Calculated properties

rhombohedral AlLaO3, indium on the lanthanum site / DD-RSH-CAM (remark: this charge state isn't settled) / In–O nearest-neighbour bond length for charge +2 2.20 angstrom / In off-site displacement, q = +2 0.51 angstrom / In–O nearest-neighbour bond length for charge 0 2.25 angstrom / In off-site displacement, q = 0 0.21 angstrom / In–O nearest-neighbour bond length for charge -2 2.68 angstrom / In off-site displacement, q = -2 0.01 angstrom